Calculated properties

MoSTe, Sb substituting for Mo (8-fold site) in a sheet, 1 in 12 / HSE06 / total magnetic moment per cell: 1 μ_B / largest atomic spin magnetic moment: 0.313 μ_B
Ti₅Ru₄Pd (P4/mmm), (101) slab, 9.0 Å film / HSE06 / electronic DOS in a window of about ±0.2 eV centered on the Fermi energy: 0.388 states/eV per atom